Computed values

B3LYP-D4/C-PCM with no outer waters gives aqueous [Ag(CN)2]⁻ (linear, singlet, ligand bound by 2 C; ligand, in any protonation state: cyanide) a zero-point vibrational energy of 38.9 kJ/mol and a number of atoms directly bonded to the silver atom of 2.
ωB97M-V/SMD//B3LYP-D4 predicts that the aqueous cleavage of the Ge-H bond of GeH(GeH3)(OH)-H (a cluster model of germanium) by OH⁻ (3 further explicit waters, etchant at 1 mol/L, associative path) (remark: this method missed its lab check; ωB97M-V's barriers for Ge and SiGe are far above those from measured etch rates) has a gas-phase electronic energy component of the Gibbs free energy of activation at 25 °C of 3.0 kJ/mol, a ΔΔG‡_solv (continuum model, 25 °C) of 36.5 kJ/mol, a ZPE contribution to ΔG‡ at 25 °C of 8.3 kJ/mol, a finite-temperature enthalpy correction to the Gibbs free energy barrier (without ZPVE) at 25 °C of -3.7 kJ/mol and an entropic contribution (−TΔS‡) to the Gibbs free energy of activation at 25 °C of 61.7 kJ/mol.
B3LYP-D4/C-PCM gives the aqueous-phase scission of the Si-C linkage by HF₂⁻ in the Si(CH₃)₂(OH)-CH₃ cluster representing an organosilicate low-κ dielectric (3 more waters included explicitly, 1 mol dm⁻³ etchant, proceeds directly with no adduct) (remark: this method missed its lab check; B3LYP-D4 and ωB97M-V disagree, so the saddle may be misplaced) an increase in Gibbs energy at 25 °C across the pair of points setting the barrier in ωB97M-V of 192.3 kJ/mol.
HSE06 on r²SCAN geometries predicts that an O atom (bonded to 2 In and 1 Zn at 1.89 to 2.07 Å) in amorphous mixed oxide of indium, gallium and zinc in the atomic proportions 2:2:1 (pristine structure from quench run 2) (remark: such values missed their lab check; a learned potential made the glass) has a ¹⁷O quadrupole coupling constant (C_Q) of 6.17 MHz.